Compound & Symmetry & Case & Functional & Band gap by G0W0 from HSE06 with spin-orbit coupling [eV] & Splitting of the conduction edge between the spins by G0W0 from HSE06 with spin-orbit coupling [eV] & Margin from the conduction edge up to the lowest empty d level by G0W0 from HSE06 with spin-orbit coupling [eV] \\
\hline
In$_{2}$O$_{7}$V$_{2}$ & Cm & start: HSE06 & spin-polarised G0W0@HSE06 (with r2SCAN+U's spin-orbit coupling added) & 2.52 & 0.35 & 0.00 \\